Computed values

rev-vdW-DF2 run on Rh4TiCa2As3 (P-4m2), Pb(As) defect (4-fold site), 1 in 9 finished: N(E) within ~0.4 eV of EF = 0.648 states/eV per atom
r2SCAN+rVV10 run on HfSnTe4 (P3m1), In substituting for Sn, 1 in 4 (remark: doubtful: it includes the strain energy of another functional's geometry) finished: substitution energy = -0.16 eV
HISS run on Al6RuSi2 (P-62m), (10-10) surface plane, 5.8 Å film (remark: doubtful: it includes the strain energy of another functional's geometry) finished: specific surface energy = 0.96 J m-2
SevenNet-0 (machine-learned potential) run on Al2AsP (P4/mmm) (remark: doubtful: the cell and its end members may not have kept one structure) finished: mixing energy relative to AlAs and AlP in the Fm-3m structure = 40.56 meV atom⁻¹
SevenNet-l3i5 (machine-learned potential) run on Sc3Ba4O10 (I4/mmm), neutral V(Ba) defect (9-fold site), 34-atom cell, from the pure elements finished: formation enthalpy = 7.93 eV
r2SCAN run on Sn3Ge2Si (I-4m2), (100) surface plane, 6.5 Å film, hydrogen-capped finished: IP = 4.77 eV
r2SCAN run on GaInPSb (Cm), (010) surface plane, 4.2 Å film finished: specific surface energy = 0.43 J m-2
r2SCAN run on Al5GaAs3Sb3 (Pm) finished: a-axis length = 7.259 Å, b lattice parameter = 4.190 Å, c-axis length = 10.24 Å
HSE06 run on Hg2Cd5S6Se (Imm2), neutral S(Hg) defect (next to 4 S), 28-atom cell, from the pure elements (remark: doubtful: it includes the strain energy of another functional's geometry) finished: formation enthalpy = 2.03 eV
PBEsol run on RuCs2O2Cl4 (I4/mmm) finished: cell volume per atom = 28.3 Å³ per atom
MACE-MPA-0 (machine-learned potential) run on CuYbSb (P6_3/mmc), neutral V(Yb) defect, 24-atom cell, from the pure elements finished: formation enthalpy = 3.21 eV
HSE06 run on YNi4Ga2Al (R-3m), (11-20) surface, 8.0 Å film finished: work function φ = 4.34 eV